{"compound": "KScS2", "space_group": "R-3m", "system": "(11-20) surface, 9.5 Å film", "method": "TASK", "electron affinity χ [eV]": 1.94}
{"compound": "Ca4BiTe2Br", "space_group": "I4/mmm", "system": "(100) surface, 12.5 Å film", "method": "HISS+SOC", "electron affinity χ [eV]": 2.38}
{"compound": "CdHg2SeO6", "space_group": "No. 2", "system": "(100)-oriented surface, 11.9 Å slab", "method": "r2SCAN+rVV10", "electron affinity χ [eV]": 5.40}
{"compound": "LaCoC2", "space_group": "Cc", "system": "(010) surface, 10.8 Å film", "method": "r2SCAN+rVV10", "electron affinity χ [eV]": 2.86}